Q: What does rev-vdW-DF2 give for an ultrathin sheet of ordered MoS0.5Te1.5 in Pmc21, #26 (1 layer thick) (remark: doubtful)?
A: The electron affinity is 3.82 eV.

Q: What does r2SCAN+rVV10 give for BiSb3SeTe5 in Cm, #8 (remark: doubtful: it includes the strain energy of another functional's geometry)?
A: The formation energy is -0.19 eV per atom.

Task: estimate the DFT (LDA) result for a neutral Ge vacancy in ordered Ge1.5Si1.5N4 in P-6, #174 (28 atoms per supercell, pure elements as reference) (remark: doubtful: it includes the strain energy of another functional's geometry).
Answer: formation energy 10.00 eV

Task: estimate the DFT-PBEsol result for ordered In0.5Al0.5P in Pmc21, #26.
Answer: volume 22.7 Å³ per atom

Q: What does HSEsol give for GeBi3SbTe7 in P3m1?
A: The calculated widest gap near the Fermi level is 0.757 eV and the calculated gap between filled and empty levels is 0.757 eV.

Q: What does DFT-PBE give for the GaAlO3(100) surface in Pmn21, #31 (9.2 Å thick film) (remark: doubtful: the cells may differ in a second way, such as a distortion that only some of them made, so their differences needn't come from the stated change)?
A: The electron affinity is 4.24 eV.

Q: What does PBE+D3(BJ) give for an ultrathin sheet of Zr2SnPtS8 in C2/m, #12 (1 layer thick)?
A: The electron effective mass is 0.42 electron masses.

Q: What does DFT-PBEsol give for the (11-20) surface of RuIr in P-6m2 (9.5 Å film)?
A: The surface energy is 3.78 J/m².

Q: What does MACE-MPA-0 (machine-learned potential) give for Ta3MoCo2 in Fmm2, #42?
A: The formation energy is -0.20 eV per atom.

Task: estimate the PET-OMAD-S (machine-learned potential) result for a neutral S vacancy (site 1 of 3) in ordered NbS1.5Se0.5 in P3m1, #156 (24 atoms per supercell, pure elements as reference) (remark: doubtful: it includes the strain energy of another functional's geometry).
Answer: formation energy 2.75 eV

Task: estimate the PET-OMat-S (machine-learned potential) result for a Fe atom occupying a Co lattice site in CoNi2S4 in Fddd, #70 (1 in every 4 substituted).
Answer: substitution energy 0.03 eV

Task: estimate the PBE+D3(BJ) result for the MgAl(10-10) surface in R-3m, #166 (6.2 Å thick film).
Answer: work function 3.93 eV